Task: estimate the RPBE//rev-vdW-DF2 result for the reaction CO* → C* + O* on Al/Cu-terminated θ-CuAl2(101) (remark: not checked against measurements; the surface itself rearranges).
Answer: reaction energy E_rxn, non-interacting separate adsorbates -1.18 eV

Task: estimate the harmonic transition-state theory on r²SCAN+rVV10//rev-vdW-DF2 result for the reaction (CH3)3CNH2* → CH3C(CH2)(CH3)NH2* + H* on Mo(110) precovered with 1.7 PhEt per nm² (1.75 nm² cell, PhEt: ethylbenzene) (remark: the same calculation in rev-vdW-DF2 missed its lab check on clean surfaces' barriers; the layer rearranges into a higher form than its reference, and a lower one may exist; the search may have missed a lower arrangement of the layer; any barrier to entering the layer is left out; may be too fast, as any rise to the separated fragments isn't counted).
Answer: common logarithm of the reaction probability per surface collision from the gas phase at 300 °C, layer blocking not included -1.2

Task: estimate the DFT-r2SCAN result for In diffusing by the vacancy mechanism in MoN (space group Pnma) (on Mo's site, paired with a vacancy of Mo, axes b < c < a) (remark: not checked against measurements; the perfect host can distort, which makes this less sure; a structure wasn't relaxed in its final electronic state).
Answer: vacancy–solute binding energy, positive for attraction 1.00 eV

Task: estimate the RPBE ΔSCF on r²SCAN+rVV10 geometries result for a surface Ti atom (bonded to H and 5 N; 0.1 Å above the adsorbate-free surface's top heavy atom) beside the adsorbed product of the step N2H4 → NHNH2* + H* (N2H4 dissociates at a bond to H) on pristine TiN(100) (coverage 0.86 per nm²) (remark: its lab check passed, but had no case like this; the program warned about the relaxation's electronic state; the product may have lower forms).
Answer: Ti 2p3/2 relative binding energy (substrate line set to zero) 0.20 eV